First-principles data

binary-encounter-Bethe (BEB) theory on Hartree-Fock orbitals with an ωB97M-V threshold gives gaseous OsMe2 (name: dimethylosmium) (remark: not checked against measurements; Hartree-Fock's electronic state may differ from DFT's) a total cross section for ionization by electron impact at 8 eV of 0.0631 Å², a total cross section for ionization by electron impact at 10 eV of 0.483 Å², a total cross section for ionization by electron impact at 12 eV of 1.19 Å², a total cross section for ionization by electron impact at 15 eV of 2.66 Å², a total cross section for ionization by electron impact at 20 eV of 5.56 Å² and a total cross section for ionization by electron impact at 30 eV of 9.28 Å².